DFT results

| compound | space group | system | method | result |
|---|---|---|---|---|
| δ-tungsten mononitride | - | (11$\bar{2}$0) surface plane, d$_{slab}$ = 8.6 Å | GGA-PBEsol | density of states within about 0.2 eV of the Fermi energy 0.539 states/eV per atom |
| ordered Ga$_{0.8}$Al$_{0.2}$Sb | #44 | - | MACE-MPA-0 (machine-learned potential) | lowest zone-centre optic mode frequency (negative when imaginary) 46.09 cm^-1 |